DFT results

Calculations on a-Al–Hf–Si–O (29 at.% Al, 4.6 at.% Hf, 4.6 at.% Si and 61.8 at.% O) with r2SCAN+rVV10 (remark: a learned potential made the glass; this method failed its lab check; its conductivities tend to be low) yield an Allen-Feldman thermal conductivity at 600 K of 1.51 W/mK.

Calculations on a-Hf–Zr–O–N (30.8 at.% Hf, 7.7 at.% Zr, 30.8 at.% O and 30.8 at.% N) with r2SCAN+rVV10 (remark: a learned potential made the glass) yield a vibrational specific heat (harmonic, T = 500 K) of 0.313 kJ/(kg K) and a vibrational specific heat (harmonic, T = 600 K) of 0.323 kJ/(kg K).